DFT results

At the RPBE//r2SCAN+rVV10 level, the reaction Mg* + 2 F* + N2H4(g) → Mg vacancy + MgF2(N2H4)(g) at a top Mg atom (originally bonded to 5 F) on MgF2(110) (1.58 nm² cell) (remark: not checked against measurements) shows an overall reaction energy per atom removed of 3.29 eV.
At the r2SCAN+rVV10 level, the reaction Al* + 3 F* + 3 iPrOH(g) → Al vacancy + Al(OiPr)3(g) + 3 HF(g) at a top Al atom (originally bonded to 3 O and 3 F) on fluorinated α-Al2O3(0001), θ(F) = 15.3 nm⁻² (lateral cell area of 1.37 nm²) (remark: this method missed its lab check on which materials etch) shows an overall reaction energy per atom removed of 6.35 eV.